| Crystal | Space group | Method | E_f [eV atom⁻¹] |
|---|---|---|---|
| KLiSi2O5 | No. 8 | r²SCAN | -2.66 |
| BeV2O4 | No. 62 | r²SCAN | -2.72 |
| SrNi3O6 | No. 12 | r2SCAN+rVV10 | -1.55 |
| KBa2InS4 | No. 36 | r2SCAN+rVV10 | -1.75 |
| LaMnSiN3 | No. 12 | r²SCAN | -1.07 |
| Ir2NbAl | No. 225 | GGA-PBE | -0.51 |
| La3Os2O10 | No. 12 | GGA-PBE | -2.32 |
| UZr3N4 | No. 166 | r²SCAN | -1.86 |
| LiNi3Si2O8 | R-3m | r2SCAN+U | -2.10 |
| NbTcAl | No. 63 | r²SCAN | -0.39 |
| Na2CdIrO4 | C2/m | r²SCAN | -1.32 |
| PrMg5Pt3 | No. 38 | GGA-PBEsol | -0.69 |